Calculated properties

We ran HSE06 ΔSCF on r2SCAN+rVV10 geometries on a C atom (in a molecule with no bond to the surface; bonded to 3 H and C) of intact adsorbed RuCpEt(CO)2 on (101) face of alpha-cristobalite SiO₂ carrying 4.9 hydroxyls per square nanometre as single silanols (surface coverage 0.61 nm⁻²) (remark: its lab check passed, but had no case like this) and found that its EB(C 1s) (adsorbate-free surface E_vac = 0, calibrated to one experimental line) is 290.31 eV.